{"compound": "Ti3IrO", "space_group": "I4/mcm", "system": "neutral H interstitial, 30-atom cell", "method": "DFT-HSE06", "mean density of states in a window of roughly ±0.4 eV centred on E_F [states/eV per atom]": 0.508}
{"compound": "hexagonal MoN4Nb3", "space_group": "No. 187", "system": "point defect V_{N}^× (next to 3 Mo and 3 Nb), supercell of 32 atoms", "method": "r2SCAN+SOC", "mean density of states in a window of roughly ±0.4 eV centred on E_F [states/eV per atom]": 0.330}
{"compound": "tetragonal Mo2NbW3", "space_group": "No. 123", "system": "point defect Hf_{W} (next to 8 W), 1/12 substitution", "method": "DFT-HSE06", "mean density of states in a window of roughly ±0.4 eV centred on E_F [states/eV per atom]": 0.349}
{"compound": "anti-ThCr2Si2-type BiLa2O2", "system": "point defect Pd_{Bi}, 1/5 substitution", "method": "DFT-PBEsol", "mean density of states in a window of roughly ±0.4 eV centred on E_F [states/eV per atom]": 0.196}
{"compound": "tetragonal Al2B2Fe", "space_group": "No. 127", "system": "point defect Ge_{Al}, 1/16 substitution", "method": "rMS-RPBEl", "mean density of states in a window of roughly ±0.4 eV centred on E_F [states/eV per atom]": 0.305, "spin polarization near E_F [%]": 11.07, "total spin magnetic moment of the cell [μB]": 2.779, "largest atomic spin magnetic moment [μB]": 0.465}
{"compound": "Ru2B3", "space_group": "P63/mmc", "system": "Pd substituting for Ru, 1 in 16", "method": "DFT-PBEsol", "mean density of states in a window of roughly ±0.4 eV centred on E_F [states/eV per atom]": 0.235}
{"compound": "tetragonal In4Pd2Rh", "space_group": "No. 139", "system": "point defect In_{Rh}^×, supercell of 28 atoms", "method": "optB88-vdW", "mean density of states in a window of roughly ±0.4 eV centred on E_F [states/eV per atom]": 0.419}
{"compound": "rhombohedral C5HfNb2Ta2", "space_group": "No. 166", "method": "mBEEF", "mean density of states in a window of roughly ±0.4 eV centred on E_F [states/eV per atom]": 0.282}
{"compound": "rhombohedral CuGaY4Zn2", "space_group": "No. 166", "method": "r2SCAN+SOC", "mean density of states in a window of roughly ±0.4 eV centred on E_F [states/eV per atom]": 0.733}
{"compound": "hexagonal Ga3Sb3Y10", "space_group": "No. 189", "system": "point defect H_{i}^×, supercell of 32 atoms", "method": "DFT-r2SCAN", "mean density of states in a window of roughly ±0.4 eV centred on E_F [states/eV per atom]": 0.595}
{"compound": "monoclinic ordered Zr0.5Ti0.5Se2", "space_group": "No. 10", "system": "point defect W_{Zr}, 1/4 substitution", "method": "DFT-r2SCAN", "mean density of states in a window of roughly ±0.4 eV centred on E_F [states/eV per atom]": 0.393}
{"compound": "tetragonal BaSb2Zn2", "space_group": "No. 139", "system": "point defect Te_{Sb}, 1/10 substitution", "method": "DFT-r2SCAN", "mean density of states in a window of roughly ±0.4 eV centred on E_F [states/eV per atom]": 0.144}